Calculated properties

Task: estimate the hybrid DFT (HSE06) result for Ga on Al's site next to Y on Al's site in wurtzite AlN (P63mc) (charge +1, spin 1/2, about C1 symmetry, nucleus: Al with 4 N at 1.85 to 1.91 Å, 1.91 Å from the atom with the most spin) (remark: the isotropic part lacks core polarization).
Answer: isotropic ²⁷Al hyperfine coupling a -26.3 MHz and axial ²⁷Al hyperfine coupling b (A∥ = a + 2b) 0.74 MHz

Q: What does DD-PBE0 on HSE06 geometries give for the (V_O + Al_Ge) complex in hexagonal GeO2 (charge 0, spin 1/2, about C1 symmetry, nucleus: Al with 4 O at 1.69 to 1.97 Å, part of the defect, 4.35 Å from the atom with the most spin) (remark: the isotropic part lacks core polarization)?
A: The isotropic ²⁷Al hyperfine coupling a is -0.27 MHz and the axial ²⁷Al hyperfine coupling b (A∥ = a + 2b) is 0.30 MHz.

Task: estimate the hybrid DFT (HSE06) result for the point defect Tc_Al in alpha-Al2O3 (R-3c, No. 167) (charge 0, spin 1, about C1 symmetry, nucleus: Al with 6 O at 1.83 to 1.98 Å, 3.27 Å from the atom with the most spin) (remark: the isotropic part lacks core polarization).
Answer: isotropic ²⁷Al hyperfine coupling a 7.30 MHz and axial ²⁷Al hyperfine coupling b (A∥ = a + 2b) 0.85 MHz

Task: estimate the DD-PBE0 on HSE06 geometries result for Al on C's site next to N on C's site in C (Fd-3m) (charge -1, spin 1/2, about Cs symmetry, nucleus: Al with 1 N at 1.71 Å and 3 C at 1.78 to 1.80 Å, part of the defect, 2.64 Å from the atom with the most spin) (remark: the isotropic part lacks core polarization).
Answer: isotropic ²⁷Al hyperfine coupling a -2.44 MHz and axial ²⁷Al hyperfine coupling b (A∥ = a + 2b) 0.78 MHz

Task: estimate the PBEsol on HSE06 geometries result for the (Al_In + Al_In) complex in bixbyite In2O3 (charge +1, spin 1/2, on the In site with 6 O at a mean 2.18 Å and the In site with 6 O at a mean 2.19 Å, about C1 symmetry, nucleus: Al with 6 O at 1.88 to 2.13 Å, part of the defect, 1.88 Å from the atom with the most spin) (remark: the isotropic part lacks core polarization).
Answer: isotropic ²⁷Al hyperfine coupling a -21.7 MHz and axial ²⁷Al hyperfine coupling b (A∥ = a + 2b) 0.67 MHz

Q: What does r2SCAN on HSE06 geometries give for the (Cl_C + Al_Si) complex in 4H-SiC (4H polytype, charge +1, spin 1/2, on the hexagonal site of C and the hexagonal site of Si, about Cs symmetry, nucleus: Al with 3 C at 1.91 Å and 1 Cl at 2.30 Å, part of the defect, 3.88 Å from the atom with the most spin) (remark: the isotropic part lacks core polarization)?
A: The isotropic ²⁷Al hyperfine coupling a is 0.80 MHz and the axial ²⁷Al hyperfine coupling b (A∥ = a + 2b) is 0.11 MHz.